DFT results

Sn3SSe5 in P3m1, neutral Se vacancy (site 5 of 5), 36-atom supercell by PBE+D3(BJ) -> mean outward displacement of first-shell atoms from the defect site 0.017 Å, max. displacement of host atoms 0.637 Å
Ge3Br2I4 in P-3m1, neutral I vacancy (site 2 of 2), 36-atom supercell by rev-vdW-DF2 -> mean outward displacement of first-shell atoms from the defect site -0.201 Å, max. displacement of host atoms 0.253 Å
PtPd2NiSi4 in Pm, neutral Pd on the Pt site (site 1 of 2), 32-atom supercell by PBEsol -> mean outward displacement of first-shell atoms from the defect site -0.006 Å, max. displacement of host atoms 0.022 Å
ZrTa4C5 in C2/m, neutral Ta vacancy (site 1 of 2), 30-atom supercell by PBE -> mean outward displacement of first-shell atoms from the defect site 0.064 Å, max. displacement of host atoms 0.114 Å
Na2MgZnAs2 in P-4m2, neutral Na vacancy, -2% biaxial strain in the (001) plane, 24-atom supercell by PBEsol -> mean outward displacement of first-shell atoms from the defect site -0.049 Å, max. displacement of host atoms 0.123 Å
AgInTe2 in R3m, neutral In vacancy, 28-atom supercell by PBE -> mean outward displacement of first-shell atoms from the defect site -0.161 Å, max. displacement of host atoms 0.343 Å
CuSb2AlTe5 in P3m1, neutral Al on the Cu site, 36-atom supercell by PBE+D3(BJ) -> mean outward displacement of first-shell atoms from the defect site 0.040 Å, max. displacement of host atoms 0.257 Å
SiGeO4 in Cmmm, neutral Ge vacancy, 24-atom cell by PBE -> mean outward displacement of first-shell atoms from the defect site 0.080 Å, max. displacement of host atoms 0.137 Å
Sn2S3Se in Imm2, neutral Se vacancy, 24-atom supercell by PBE -> mean outward displacement of first-shell atoms from the defect site 0.112 Å, max. displacement of host atoms 0.431 Å
ZrTaSi2 in R-3m, neutral Zr vacancy, 28-atom supercell by r2SCAN -> mean outward displacement of first-shell atoms from the defect site -0.158 Å, max. displacement of host atoms 0.172 Å
GaAl2As3 in P3m1, neutral Ga vacancy (site 1 of 2), 36-atom cell by PBE -> mean outward displacement of first-shell atoms from the defect site -0.224 Å, max. displacement of host atoms 0.250 Å
GaAl2N3 in P3m1, neutral Ga-on-Al antisite (site 3 of 4), 48-atom cell by PBE -> mean outward displacement of first-shell atoms from the defect site 0.051 Å, max. displacement of host atoms 0.063 Å
Zn4SSeTe2 in Cm, neutral Te on the S site, 32-atom supercell by PBE -> mean outward displacement of first-shell atoms from the defect site 0.226 Å, max. displacement of host atoms 0.240 Å
Mg4CdO5 in R-3m, neutral O vacancy (site 3 of 3), 40-atom cell by PBE -> mean outward displacement of first-shell atoms from the defect site -0.014 Å, max. displacement of host atoms 0.129 Å
Si3C in P-4m2, neutral Si vacancy (next to 2 C), 32-atom cell by PBE (remark: doubtful: the result may have an error that comes from the set-up or the analysis) -> mean outward displacement of first-shell atoms from the defect site 0.335 Å
ZrTi5N6 in C2/m, neutral Zr-on-Ti antisite (site 1 of 3), 24-atom cell by PBE -> mean outward displacement of first-shell atoms from the defect site 0.061 Å, max. displacement of host atoms 0.064 Å
In3Al5N8 in Pm, neutral N vacancy (site 3 of 8), 32-atom supercell by r2SCAN -> mean outward displacement of first-shell atoms from the defect site 0.075 Å, max. displacement of host atoms 0.177 Å
HfSnO4 in Cmmm, neutral Sn-on-Hf antisite, 24-atom cell by PBEsol -> mean outward displacement of first-shell atoms from the defect site 0.005 Å, max. displacement of host atoms 0.011 Å
tetradymite-type Sb2SeTe2 in R-3m, neutral Se vacancy, +2% biaxial strain in the (0001) plane, 35-atom supercell by PBE+D3(BJ) -> mean outward displacement of first-shell atoms from the defect site -0.088 Å, max. displacement of host atoms 0.089 Å
Mg2GeSiN4 in I-4, neutral Si vacancy, 40-atom cell by r2SCAN -> mean outward displacement of first-shell atoms from the defect site 0.352 Å, max. displacement of host atoms 0.359 Å
KCdSb in P4/nmm, neutral Sb on the Cd site, 24-atom supercell by r2SCAN -> mean outward displacement of first-shell atoms from the defect site 0.054 Å, max. displacement of host atoms 0.122 Å
InGaNAs in R3m, neutral Ga-on-As antisite, 28-atom cell by PBEsol -> mean outward displacement of first-shell atoms from the defect site -0.013 Å, max. displacement of host atoms 0.117 Å
Pt3PdSi4 in Pm, neutral Pd vacancy, 32-atom supercell by PBEsol -> mean outward displacement of first-shell atoms from the defect site -0.098 Å, max. displacement of host atoms 0.223 Å
Hf4CN2 in Cmme, neutral N vacancy (site 2 of 2), 28-atom cell by PBEsol -> mean outward displacement of first-shell atoms from the defect site 0.050 Å, max. displacement of host atoms 0.086 Å